Ac₂S₃ [I-42d]
functional: DD-RSH-CAM
computed band gap energy E_g from DD-RSH-CAM: 3.52 eV

Gd₃CuO₆ [P-1]
functional: r²SCAN+U
degree of elongation of the equilibrium particle shape: 1.09
particle flatness (Wulff model): 1.21
dominant facet family's share of the equilibrium crystal shape (ECS) area: 30 %
surface energy weighted by Wulff facet area fractions: 1.08 J/m²
energy of formation for a particle 5 nanometres in size: -2.898 eV per atom